First-principles data

Within r²SCAN+DMFT at 600 K with a fixed double counting, CoNiKSe2 (C222, No. 21) (double counting: fixed, bands: r2scan, kelvin: 600) is found to have a share of the density of states projected onto magnetic ions at the poorer gap edge in dynamical mean-field theory (0 if there is no gap or a wide band sets it) of 0.00 %.